First-principles data

Q: What does r2SCAN give for tetragonal PtZr$_2$H$_2$ in I4/mmm, tetragonal (remark: without LO-TO splitting)?
A: The top optical phonon is 1163 cm⁻¹.